DFT results

| Crystal | Symmetry | Case | Method | Remark | Result |
|---|---|---|---|---|---|
| Ir(EtCp)(chd) adsorbed on Ir(111) | - | chd: 1,3-cyclohexadiene | detailed balance with unit sticking on r2SCAN+rVV10//rev-vdW-DF2 | the same calculation in rev-vdW-DF2 missed its lab check on binding energies | log10(k_des/s⁻¹) at 200 °C 0.5; log10(k_des/s⁻¹) at 300 °C 3.6; log10(k_des/s⁻¹) at 400 °C 5.8 |
| GeLaPt | I4_1md | DFT-r2SCAN optimised crystal structure | r2SCAN+SOC + Boltzmann transport with a constant relaxation time | the same calculation in r2SCAN missed its lab check on Hall coefficients for a constant mean free path | ordinary low-field Hall coefficient R_H for B ∥ a at 295 K (negative for electrons) 3.81 ×10⁻¹⁰ m³/C; low-field ordinary Hall coefficient R_H at 295 K for B ∥ c -1.02 ×10⁻¹⁰ m³/C; ordinary Hall coefficient R_0 in the weak-field limit at 295 K, averaged over directions (negative for electron-like carriers) 2.20 ×10⁻¹⁰ m³/C |
| InGaZnO4 (amorphous, low density, 5.24 g/cm³) | - | Zn atom (bonded to 3 O; to 4 O without the defect; 1.62 Å from the defect) at an O vacancy (charge 0; the missing O was bonded to 1 Ga and 2 Zn; nearest metals Ga at 1.4 Å, Zn at 1.6 Å, Zn at 2.4 Å, Zn at 3.2 Å and In at 3.5 Å) | LAK on r2SCAN geometries | such values missed their lab check; a learned potential made the glass | ⁶⁷Zn NMR quadrupolar coupling parameter C_Q -13.1 MHz |
| fluorite NiSi2(110) with a flat, clean surface | - | primitive surface mesh | DFT-r2SCAN | - | relative change of the spacing between the first and second atomic layers on relaxation -0.3 % |
| amorphous SiO2 with 4.1 OH/nm² | - | reaction [C2H3O2]* + Hf(NMe2)4 → NMe2* + [C2H3O2]Hf(NMe2)3 (Hf(NMe2)4 = tetrakis(dimethylamido)hafnium) at a full inhibitor layer of acetic acid (bound by AcOH + OH* → C2H3O2* + H2O; 3.4 per nm²), less one molecule per cell,, 10 Pa gas pressure, 1.45 nm² cell | transition-state theory on HSE06-D3(BJ)//r2SCAN+rVV10 | not checked against measurements; an unconfirmed saddle; one patch of a glass that a learned potential made; the slab has a lower form; with estimated vibrations | log10(net TOF / s⁻¹) at 150 °C, without competing reactions -1.1; log10(net TOF / s⁻¹) at 250 °C, without competing reactions -1.9; log10(net TOF / s⁻¹) at 350 °C, without competing reactions -2.4 |
| zinc-blende GaAs | F-43m | Ti on Ga's site, in its lowest form at each charge | DFT-r2SCAN | - | isotropic elastic dipole in charge state +1 with the Fermi level at the VBM (positive for lattice expansion) 2.7 eV |
| CO-covered N/Ti-terminated TiN(100) | - | in-plane cell area 1.07 nm² | rev-vdW-DF2 | - | Φ(θ = 7.5 nm⁻²) 4.43 eV; mean atoms-in-molecules (Bader) net charge per adsorbate at 7.5 per square nanometre -0.21 e; Φ(θ = 9.3 nm⁻²) 4.57 eV; mean atoms-in-molecules (Bader) net charge per adsorbate at 9.3 per square nanometre -0.21 e; Φ(θ = 11.2 nm⁻²) 4.77 eV; mean atoms-in-molecules (Bader) net charge per adsorbate at 11.2 per square nanometre -0.21 e |
| V_O plus 2 N replacing 2 neighboring O, near the a-HfO2/a-InGa3Zn2O8 heterointerface | - | d_int = 0.2 Å (in a-HfO2, from interface #1) | HISS | one site in one model; includes a wider rearrangement of the stack; the defect moves or rebonds away from this site; a nearby site is lower; a lower state of another sort isn't counted; the same calculation in HSE06 missed its lab check | ε(+4/+3) − E_VBM, a-InGa3Zn2O8 1.59 eV |
| clean Ru(0001) surface | - | reaction MoCl5 → MoCl4* + Cl* at a full inhibitor layer of bis(dimethylamino)dimethylsilane (bound by SiMe2(NMe2)2 → SiC6H17N2* + ½ H2; 1.9 per nm²), less one molecule per cell,, 10 Pa gas pressure, 1.57 nm² cell | transition-state theory on r2SCAN+rVV10 | not checked against measurements; with estimated vibrations | k_B T² d ln k/dT for the reaction from the adsorbed state at 400 °C 0.17 eV; log10(A / s⁻¹) for the reaction from the adsorbed state at 400 °C 13.2; log10 of the first-order rate constant for reaction of the adsorbed species, in s⁻¹, at 400 °C 11.9; log10 of the rate constant of the reverse reaction in s⁻¹ at 400 °C 9.9; log10 of the gross forward rate per site in s⁻¹ at 400 °C, not corrected for the reverse reaction 4.1 |
| diamond cubic silicon | Fd-3m | Fe_i, charge state 0, 2 unpaired spins | r2SCAN + T-matrix and Boltzmann transport | this method missed its lab check; leaves out scattering by the defect's spin or reorientation | threshold defect concentration (10% decrease in lattice thermal conductivity κ_lat, 300 K) 7.9e+18 cm⁻³; threshold defect concentration (50% decrease in lattice thermal conductivity κ_lat, 300 K) 1.4e+20 cm⁻³ |
| Lu-doped layered hexagonal AlN (16.7% of cation sites, layers held flat) | - | epitaxially strained to the (0001) plane of the wurtzite phase at +1% biaxial strain, single Al40Lu8N48 SQS | HSE06 on r2SCAN+rVV10 geometries | not checked against measurements | film energy relative to the wurtzite-type film 320.3 meV per formula unit |
| gold cluster (n = 5) on a bare theta-phase TaN(0001) substrate with an tantalum-terminated surface | - | lowest-energy structure lying parallel to the surface | DFT-PBEsol | - | minimum Au–Au distance within the cluster 2.92 Å; minimum distance to surface Ta atoms 2.68 Å; net Bader charge of the cluster -3.00 e; net spin magnetization of the cluster by Hirshfeld partitioning 0.0 μ_B; cluster adhesion energy referenced to the unrelaxed gas-phase cluster in its supported shape (positive means bound) 14.85 eV |
| gas-phase reaction MoO2I2 → MoO2I + I | - | - | a collision-limit estimate on ωB97M-V//PBE0-D3(BJ) with Lindemann falloff | not checked against measurements | log10 of the upper-bound first-order rate constant (s⁻¹) at 300 °C under 100 Pa of N2 -8.4 |
| gaseous FeOF2⁺ | - | quartet, cation of: difluorooxoiron | PBE0-D3(BJ)//ωB97X-D3(BJ) | a ground state's spin is unsure | ΔE(quartet → sextet) excluding zero-point energy 0.29 eV |
| a shorted capacitor of polar (Pca21) Hf0.5Zr0.5O2 (111) between Ru(0001) electrodes | - | 6 cation planes thick, ordered alloy, hcp Ru strained to fit the film, abrupt single-domain model, polarization counted from cubic fluorite, with 1/2 O added and 1/2 H added for each outermost cation at its top interface, at the bottom electrode | LDA on r2SCAN+rVV10 geometries | the same calculation in r2SCAN+rVV10 missed its lab check; includes any change in the interface's bonding | switching-induced shift of the electron injection barrier (P away from minus toward the electrode) -0.08 eV |
| gas-phase reaction Ru(C2H5)Cp(CO)2 + Si(OH)(OSiH3)3 → RuCp(OH)(CO)2 + Si(OSiH3)3(CH2CH3) | - | second reactant: a molecular model of a lone silanol; surface modeled: silica | transition-state theory with Eckart tunneling on PW6B95-D3(BJ)//ωB97X-D3(BJ) | not checked against measurements | log₁₀[k_∞(100 °C)/(cm³ molec⁻¹ s⁻¹)] -49.0; log₁₀[k_∞(200 °C)/(cm³ molec⁻¹ s⁻¹)] -42.5; log₁₀[k_∞(300 °C)/(cm³ molec⁻¹ s⁻¹)] -38.2; log₁₀[k_∞(400 °C)/(cm³ molec⁻¹ s⁻¹)] -35.1 |
| hexagonal BaZrSe3 | P63/mmc | r2SCAN structure | r2SCAN+SOC + Boltzmann transport with a constant mean free path | not checked against measurements; without dispersion, so weakly bound layers or chains may lie too far apart; its Fermi surface is small, so slight doping could change this greatly; it has a gap, or nearly one, in some functional, so may be no metal | transverse ordinary magnetoresistance Δρ/ρ_0 (three-axis mean, B × mean free path = 100 T·nm) 7.5 %; transverse ordinary magnetoresistance Δρ/ρ_0 (three-axis mean, B × mean free path = 1000 T·nm) 270 %; orbital Δρ_∥/ρ_0 averaged over three axes at Bℓ = 100 T·nm 0.18 %; orbital Δρ_∥/ρ_0 averaged over three axes at Bℓ = 1000 T·nm 1.6 % |
| one Zr atom on free-standing pristine monolayer 1H-TaS2 | - | where it lands, in a periodic sheet of 48 atoms | rev-vdW-DF2 | - | Φ (atom side) 4.99 eV |
| hydroxylated monoclinic HfO2(-111) surface (2.3 terminal OH/nm², 2.3 bridging OH/nm²) | - | surface Hf atom (bonded to 7 O, and to O of the adsorbate; 1.8 Å below the adsorbate-free surface's top heavy atom) beside adsorbed atomic O, coverage 0.76 × 10¹⁴ cm⁻² | r2SCAN ΔSCF on r2SCAN+rVV10 geometries | its lab check passed, but had no case like this; less sure for a transition metal in a compound | Hf 4f7/2 BE shift from the substrate signal 0.15 eV; initial-state term of ΔE_B(Hf 4f7/2) relative to the substrate line 0.00 eV; screening component of the substrate-referenced hafnium 4f7/2 binding-energy shift 0.15 eV |
| bare CoSi2(111), ending in a Si-Co-Si trilayer | - | reaction BuSH → C4H8* + HS* + H* (in which further bonds part too; BuSH = butanethiol), 1.10 nm² cell, gas at 10 Pa | transition-state theory on r2SCAN+rVV10 | this method missed its lab check on sticking probabilities; a by-product's leaving isn't counted; a structure isn't fully relaxed; other bonds change too; the product can fall back, so it assumes a further step that takes 1 s; with estimated vibrations | log10(net TOF / s⁻¹) at 150 °C, without competing reactions 1.4; log10(net TOF / s⁻¹) at 250 °C, without competing reactions -0.4; log10(net TOF / s⁻¹) at 350 °C, without competing reactions -2.6; log10(net TOF / s⁻¹) at 450 °C, without competing reactions -4.2 |
| a vacancy of N at the 180° domain wall on (10-10) in wurtzite GaN | - | the zigzag inversion boundary IDB*, charge +3, one defect per 99 Å² of wall | HSE06 on r2SCAN+rVV10 geometries | not checked against measurements; uncorrected for its images' field, which can attract the wall | defect–wall interaction energy, with attraction counted as positive 0.460 eV; abs(ΔE) between the two domains 0.000 eV |
| HfRhSi | Pnma | crystal structure from r2SCAN, cell edges b, a, c in order of increasing length | LAK | - | average Fermi velocity 2.93 ×10⁵ m/s |
| gaseous InMe3(CO) | - | name: carbonyltrimethylindium | binary-encounter-Bethe (BEB) theory on Hartree-Fock orbitals with an ωB97M-V threshold | not checked against measurements | total electron ionization cross section at 10 eV 0.389 Å²; total electron ionization cross section at 12 eV 1.11 Å²; total electron ionization cross section at 15 eV 2.42 Å²; total electron ionization cross section at 20 eV 5.81 Å²; total electron ionization cross section at 30 eV 10.7 Å²; total electron ionization cross section at 50 eV 15.1 Å² |
| C adatom on Al(111) | - | - | DFT-PBEsol | the same calculation in r2SCAN+rVV10 missed its lab check on barriers | activation energy for adatom hopping along the easiest direction 0.597 eV |